First-principles data

According to r2SCAN+rVV10, Ca2LaBi5 (#139) has an absorption of a small sphere in water (400 to 700 nm) of 16 μm²/μm³ and an absorption of a small sphere in water (700 to 1350 nm) of 6.1 μm²/μm³.
According to r2SCAN+rVV10, Ba2GaAsN (#11) has an absorption of a small sphere in water (400 to 700 nm) of 11 μm²/μm³ and an absorption of a small sphere in water (700 to 1350 nm) of 7.6 μm²/μm³.
According to r2SCAN, RhPd2Cu (P4/mmm) has an absorption of a small sphere in water (400 to 700 nm) of 13 μm²/μm³ and an absorption of a small sphere in water (700 to 1350 nm) of 2.8 μm²/μm³.
According to r2SCAN, CeCo3B2 (#191) has an absorption of a small sphere in water (400 to 700 nm) of 12 μm²/μm³ and an absorption of a small sphere in water (700 to 1350 nm) of 3.7 μm²/μm³.
At the r2SCAN level, Cu3AsSe4 (#121) shows an absorption of a small sphere in water (400 to 700 nm) of 14 μm²/μm³ and an absorption of a small sphere in water (700 to 1350 nm) of 8.7 μm²/μm³.
At the r2SCAN level, MgPd8Sb2 (#71) shows an absorption of a small sphere in water (400 to 700 nm) of 21 μm²/μm³ and an absorption of a small sphere in water (700 to 1350 nm) of 4.6 μm²/μm³.
According to r2SCAN, Ti4CSb2N (#164) has an absorption of a small sphere in water (400 to 700 nm) of 17 μm²/μm³ and an absorption of a small sphere in water (700 to 1350 nm) of 5.1 μm²/μm³.
At the r2SCAN level, ZrNi6Zn6 (Immm) shows an absorption of a small sphere in water (400 to 700 nm) of 18 μm²/μm³ and an absorption of a small sphere in water (700 to 1350 nm) of 3.4 μm²/μm³.
At the r2SCAN level, Y3MgSc3S8 (#166) shows an absorption of a small sphere in water (400 to 700 nm) of 17 μm²/μm³ and an absorption of a small sphere in water (700 to 1350 nm) of 29 μm²/μm³.
At the r2SCAN+rVV10 level, BiPt2Se3 (P-3m1) shows an absorption of a small sphere in water (400 to 700 nm) of 19 μm²/μm³ and an absorption of a small sphere in water (700 to 1350 nm) of 6.7 μm²/μm³.
According to r2SCAN, LaMg4 (#71) has an absorption of a small sphere in water (400 to 700 nm) of 15 μm²/μm³ and an absorption of a small sphere in water (700 to 1350 nm) of 3.2 μm²/μm³.
At the r2SCAN level, ZrNb2Si (#63) shows an absorption of a small sphere in water (400 to 700 nm) of 13 μm²/μm³ and an absorption of a small sphere in water (700 to 1350 nm) of 4.4 μm²/μm³.